Calculated properties

## a free-standing (101) film of 2 cation layers cut from tetragonal (P42/nmc) Hf0.5Zr0.5O2, indexed on a 3.6 × 3.6 × 5.2 Å cell, Hf and Zr in alternate planes, with 4 × (O replaced by 2 F) on each face per 45 Å² cell
r²SCAN+rVV10 results
remark: not checked against measurements; the film left that phase as it relaxed, and what it became depends on the search; the k-mesh can miss a band edge
IE (higher-E_vac face): 9.79 eV
lower of the two faces' vacuum levels minus the valence band edge energy: 9.74 eV
electron affinity (EA) at the higher-vacuum-level face: 4.50 eV
depth of the conduction band minimum below the lower of the two surface vacuum levels: 4.46 eV

## unsupported (010) nanosheet comprising 6 cationic layers of orthorhombic Pca21-HfO2, polar axis c, 2×1 cell, bare, doped with 2 Al for Hf and 1 O vacancy per 53 Å² cell, dopants in the outermost cation layer at the face with the higher vacuum level before doping
one-shot HSE06 on r²SCAN+rVV10 orbitals and geometries results
remark: not checked against measurements; the k-mesh can miss a band edge
IP at the higher-vacuum-level face (pre-doping): 8.61 eV
vacuum level minus VBM at the face whose vacuum level was lower before doping: 8.85 eV
EA at the face with the higher vacuum level prior to doping: 3.05 eV
electron affinity of the surface that had the lower vacuum level before doping: 3.29 eV
calculated bandgap energy (counting any surface states): 5.56 eV

## unsupported (111) nanosheet comprising 6 cationic layers of orthorhombic Pca21-Hf0.5Zr0.5O2, polar axis c, Hf and Zr in alternate planes, with 1 × (OH⁻ added on the positive face and H⁺ added on the negative face), doped with 1 La for Hf and 1 interstitial H per 45 Å² cell, dopants in the middle layers
r²SCAN+rVV10 results
remark: not checked against measurements; sensitive to the arrangement of H; the k-mesh can miss a band edge
IP of the P+ surface: 6.57 eV
VBM depth below the vacuum level of the negative polar face: 6.15 eV
EA (positive polar face): 2.36 eV
electron affinity (negative polarization face): 1.94 eV
calculated bandgap energy (counting any surface states): 4.21 eV

## 6-cation-layer free-standing (001) slab of α-PbO2-structured TiO2 (Pbcn), orientation referred to a 4.5 Å × 5.5 Å × 4.9 Å cell, 2×1 periodic cell, after adsorption of 2 HF per 50 Å² on each face
one-shot HSE06 on r²SCAN+rVV10 orbitals and geometries results
remark: not checked against measurements; sensitive to the arrangement of H; the k-mesh can miss a band edge
E_vac − E_VBM averaged over both surfaces: 8.73 eV

## isolated slab with 6 metal-atom layers built from bulk P21/c Hf0.5Zr0.5O2 in the (001) orientation, Hf and Zr in alternate planes, 2×1 cell, bare, doped with 2 Sc for Hf and 1 O vacancy per 53 Å² cell, dopants in the middle layers
r²SCAN+rVV10 results
remark: not checked against measurements; the k-mesh can miss a band edge
IP at the higher-vacuum-level face (pre-doping): 7.52 eV
vacuum level minus VBM at the face whose vacuum level was lower before doping: 7.34 eV
EA at the face with the higher vacuum level prior to doping: 3.93 eV
electron affinity of the surface that had the lower vacuum level before doping: 3.75 eV
calculated bandgap energy (counting any surface states): 3.59 eV

## slab model of the tetragonal ZrO2 (101) surface (P42/nmc, free-standing, 6 cation layers), orientation given for a 3.6 × 3.6 × 5.2 Å bulk cell, uncapped, neodymium doping in the second cation plane, 2 Nd in place of Zr with 1 oxygen vacancy per 45 Å² cell
r²SCAN+rVV10 results
remark: not checked against measurements; the k-mesh can miss a band edge; 4f levels left out
IE (dopant-side face): 5.95 eV
ionization energy at the surface far from the dopants: 7.16 eV
electron affinity of the surface near the dopants: 2.05 eV
electron affinity of the far surface: 3.26 eV
calculated bandgap energy (counting any surface states): 3.90 eV

## substrate-free Hf0.5Zr0.5O2 film 6 cation layers thick, cut parallel to the (001) plane of the antipolar Pbca crystal, indexed on a 10.0 × 5.2 × 5.1 Å cell, Hf and Zr in alternate planes, bare, doped with 1 Ge for Hf per 53 Å² cell, dopants in the second cation layer
r²SCAN+rVV10 results
remark: not checked against measurements; the k-mesh can miss a band edge
IE (dopant-side face): 7.68 eV
ionization energy at the surface far from the dopants: 6.70 eV
electron affinity of the surface near the dopants: 4.07 eV
electron affinity of the far surface: 3.09 eV
calculated bandgap energy (counting any surface states): 3.61 eV

## unsupported (100) nanosheet comprising 6 cationic layers of orthorhombic Pca21-ZrO2, c-axis polarization, clean 1×2 cell, 2 substitutional Dy on Zr and 1 O vacancy per 51 Å² cell, dopants at mid-thickness
one-shot HSE06 on r²SCAN+rVV10 orbitals and geometries results
remark: not checked against measurements; the doped film is only metastable; the k-mesh can miss a band edge; 4f levels left out
IE (higher-E_vac face): 8.35 eV
lower of the two faces' vacuum levels minus the valence band edge energy: 8.03 eV
electron affinity (EA) at the higher-vacuum-level face: 3.42 eV
depth of the conduction band minimum below the lower of the two surface vacuum levels: 3.11 eV
calculated bandgap energy (counting any surface states): 4.92 eV

## unsupported (100) nanosheet comprising 6 cationic layers of orthorhombic Pca21-Hf0.5Zr0.5O2, c as polar axis, alternating Hf and Zr planes, 1×2 cell, no passivation, 2 Sm for Hf with 1 O vacancy per cell of 51 Å², dopants in the top cation layer at the face lower in vacuum level before doping
one-shot HSE06 on r²SCAN+rVV10 orbitals and geometries results
remark: not checked against measurements; the doped film is only metastable; the k-mesh can miss a band edge; 4f levels left out
IP at the higher-vacuum-level face (pre-doping): 8.36 eV
vacuum level minus VBM at the face whose vacuum level was lower before doping: 6.82 eV
EA at the face with the higher vacuum level prior to doping: 3.40 eV
electron affinity of the surface that had the lower vacuum level before doping: 1.86 eV
calculated bandgap energy (counting any surface states): 4.96 eV

## slab model of the tetragonal HfO2 (110) surface (P42/nmc, free-standing, 2 cation layers), indexed to lattice parameters 3.6, 3.6 and 5.2 Å, clean slab with relaxed in-plane lattice vectors, areas of the bulk-truncated slab
r²SCAN+rVV10 results
remark: not checked against measurements; the film left that phase as it relaxed, and what it became depends on the search; the k-mesh can miss a band edge
E_vac − E_VBM averaged over both surfaces: 8.75 eV
electron affinity referenced to the mean vacuum level of the two surfaces: 3.15 eV
calculated bandgap energy (counting any surface states): 5.60 eV